Compound  System  Method  Remark  Result
hydroxylated (101) face of α-cristobalite SiO2 with 4.9 OH nm⁻² present as single silanols  band of the rock of CH2 bonded to C and Si (mixed with the rock of CH3 bonded to C; rock of CH2 bonded to two C; one mode per cell) at the reacting site after the step O-H* + Si(nPr)Cl3 → O-Si(nPr)Cl2* + HCl, 1.6 nm² cell  GGA-PBEsol  such values missed their lab check in r2SCAN+rVV10; the product may have lower forms  harmonic vibrational wavenumber ν̃ 783 1/cm
MoSi2(110) surface step CH2NH(a) → CH2N(a) + H(a) (tetragonal phase, Mo/Si-terminated)  -  RPBE//rev-vdW-DF2  not checked against measurements  ΔE of reaction with adsorbates at infinite separation -0.03 eV
hydroxylated monoclinic HfO2(-111), with 2.3 terminal OH and 2.3 bridging OH per nm²  surface Hf atom (bonded to 6 O, and to Br of the adsorbate; 1.8 Å below the adsorbate-free surface's top heavy atom) beside the adsorbed product of the step O-H* + O-HfBr3* → (O)2HfBr2* + HBr (earlier: HfBr4 binds at O-H and loses Br as HBr), coverage 0.76 per nm²  r2SCAN ΔSCF on r2SCAN+rVV10 geometries  its lab check passed, but had no case like this; the product may have lower forms; less sure for a transition metal in a compound  Hf 4f7/2 BE shift from the substrate signal 0.09 eV; initial-state contribution to the Hf 4f7/2 core-level shift relative to the substrate peak 0.10 eV; screening component of the substrate-referenced hafnium 4f7/2 binding-energy shift -0.01 eV
single magnesium adatom on suspended monolayer TiS2 (1T polytype) without defects  -  r2SCAN+rVV10  this method missed its lab check  binding energy at the most stable site, relative to the free atom (positive = bound) 2.85 eV; transition-state energy for penetration relative to the free atom 0.19 eV; energy at the most stable site relative to bulk Mg -1.04 eV; energy relative to bulk Mg at the transition state for passing through 2.00 eV
pristine β-Ga2O3(010)  reaction GaCl3(NH3)* + 3 H* (on O) → Ga vacancy holding 3 H + GaCl3(NH3)(g) at a top Ga atom (originally bonded to 3 O), 1.37 nm² cell  r2SCAN+rVV10  not checked against measurements; a state may be metastable; the surface is metastable, as it has a lower form  desorption energy of the volatile etch product 3.16 eV
(0001) plane of graphite  one impact of a neutral 48 eV Ar atom, incident along the normal, on a line that passes 0.08 Å from C at the top and 1.36 Å from C at the top, slab at 0 K, at the moment of the greatest force on the projectile  r²SCAN  not checked against measurements; one trajectory, not a mean  P.E. w.r.t. the resting slab and a non-interacting projectile 21.97 eV
amorphous HfO2 on monolayer MoS2  O atom (bonded to 1 O at 1.44 Å and 1 Hf at 2.02 Å with an angle of 107°; 0.0 Å from the defect's centre; 2.4 Å into the amorphous HfO2 from the interface) at an O dangling bond (backed by one Hf) (charge +1; 2.4 Å into the amorphous HfO2 from the interface) in a stack  r2SCAN ΔSCF on HSE06+D3(BJ) geometries  atoms' shifts narrowly missed their lab check; one small model of the interface; atoms move off their sites  XPS binding-energy shift of O 1s from the same atom's defect-free value 1.57 eV
elementary step AlI2* → AlI* + I* at the Al/Co-terminated (110) surface of CoAl  -  r2SCAN+rVV10//rev-vdW-DF2  the same calculation in rev-vdW-DF2 missed its lab check; a bond is so stretched that an adsorbate may be little more than its pieces; the slab's lower magnetic state isn't used  activation energy (Ea) relative to the adsorbed reactant state 0.20 eV
hexagonal wurtzite AlN with a cation-site Be fraction of 8.33% and an anion-site O fraction of 8.33%  stress-free, one quasi-random Al44Be4N44O4 cell  r2SCAN+rVV10  this method missed its lab check  ion-clamped dielectric constant perpendicular to c 4.08; extraordinary component of the high-frequency dielectric tensor, E ∥ c 4.25
gaseous Ni(CO)3(OH2)  name: aquatricarbonylnickel  ωB97X-D3(BJ)  -  shortest central atom–ligand distance d(Ni–C) 1.801 Å; longest Ni–C distance from the central atom to a ligand 1.808 Å; center–ligand internuclear distance R(Ni–O) 2.283 Å; minimum C-Ni-C angle 114 deg; θ_max(C–Ni–C) 115 deg; smallest carbon–nickel–oxygen angle 103 deg
a-InGaZnO4 at a low density of 5.53 g/cm³  Ga atom (bonded to 3 O and 1 H; to 4 O without the defect; 1.70 Å from the defect) at an O vacancy holding one H (charge -1; as H on metal; the missing O was bonded to 1 Ga and 2 Zn; nearest metals Zn at 1.8 Å, Zn at 2.5 Å, Ga at 2.7 Å, Zn at 3.4 Å and Ga at 3.8 Å)  r²SCAN  not checked against measurements; a learned potential made the glass; metals trap two of the electrons, and in HSE06 such forms are almost never as stable as charge +1; without the cell's charged background, about 0.2 eV higher per unit of positive charge; with the core hole its sign may differ  Ga 1s binding energy shift without final-state effects, relative to the Ga average in the defect-free film -0.11 eV; ΔEB(Ga 1s, initial state) with respect to the same site in the defect-free cell 0.56 eV
a-InGaZnO (In:Ga:Zn = 2:1:2)  Zn atom (neighbours O at 1.93, 2.03, 2.05 and 2.14 Å; H at 1.79 Å; nearest metal Zn at 2.88 Å; 1.79 Å from the defect) at interstitial H (charge -1; as H on metal; nearest metals Zn at 1.8 Å, In at 1.8 Å, Zn at 3.0 Å, Ga at 3.0 Å and In at 3.0 Å)  r²SCAN  not checked against measurements; a learned potential made the glass; usually not the lowest form at this charge; includes a lasting rearrangement of the glass; without the cell's charged background, about 0.2 eV higher per unit of positive charge; with the core hole its sign may differ  Zn 1s binding energy shift without final-state effects, relative to the Zn average in the defect-free film 0.13 eV; ΔEB(Zn 1s, initial state) with respect to the same site in the defect-free cell 0.07 eV
gas-phase dissociative ionization e⁻ + PH2Me → PHMe⁺ + H + 2 e⁻  -  CCSD(T)//ωB97X-D3(BJ)  not checked against measurements  0 K thermochemical threshold energy 12.12 eV
gas-phase dissociation Zn(OH)(acac) → Zn(OH) + acac  acac: acetylacetonato  ωB97M-V//ωB97X-D3(BJ)  not checked against measurements  0 K bond dissociation energy 4.09 eV
vacant O site in amorphous In–Ga–Zn oxide (In:Ga:Zn = 1:3:2)  Fermi level at the conduction band minimum, against ½O2  HSE  a learned potential made the glass; not checked against measurements  formation energy standard deviation among defect sites, charge +2 0.64 eV; formation energy standard deviation among defect sites, charge 0 0.38 eV
reaction Ti(N(CH3)2)2Cl* → Ti(N(CH3)2)Cl* + N(CH3)2* on Al-terminated Al3Ti(110)  -  harmonic transition-state theory on RPBE//rev-vdW-DF2  -  base-10 logarithm of the forward reaction rate constant in s⁻¹ at 200 °C 5.3; base-10 logarithm of the forward reaction rate constant in s⁻¹ at 300 °C 6.6; base-10 logarithm of the forward reaction rate constant in s⁻¹ at 400 °C 7.6